| compound | space group | system | method | remark | result |
|---|---|---|---|---|---|
| GeSi7 | Cm | - | HSE06 hybrid DFT | - | lowest zone-center optical phonon frequency (negative if imaginary) 101.7 cm⁻¹ |
| HfTiTe4 | I-4m2 | - | HSE06 hybrid DFT | doubtful: it includes the strain energy of another functional's geometry | formation energy from the elements -0.7 eV per atom |
| tetragonal NiAuCu2Sn8 | I4/mmm | - | r2SCAN meta-GGA | - | lowest zone-center optical phonon frequency (negative if imaginary) 54.10 cm⁻¹ |
| tetragonal CsK4CuO2Se | P4/mmm | uniaxial [001] strain of -1.5% | r2SCAN meta-GGA | - | atomic volume 29 Å3/atom |